Computed values

According to r2SCAN, AlCuCa2Si2 (P-6m2) has a density of 2.90 g/cm³, an energy above competing phases of 76 meV/atom and a states at Fermi level of 0.47 per eV per atom.
According to linear response in PBEsol, SnRhLi2 (F-43m) has an electron-phonon coupling λ of 0.37.